First-principles data

Q: What does harmonic transition-state theory on r²SCAN+rVV10//rev-vdW-DF2 give for the reaction Rh(MeCp)(chd)* → Rh(cyclo[C(CH2)CHCHCHCH])(chd)* + H* on Rh(111) precovered with 5.7 NH per nm² (1.57 nm² cell, chd: 1,3-cyclohexadiene) (remark: the same calculation in rev-vdW-DF2 missed its lab check on clean surfaces' barriers; the barrier may be far too high, as the path may not begin at the reactant's lowest pose; any barrier to entering the layer is left out; the slab's lower magnetic state isn't used; may be too fast, as any rise to the separated fragments isn't counted)?
A: The log10 of the reactive uptake coefficient at 300 °C, excluding site blocking by the layer is -2.1.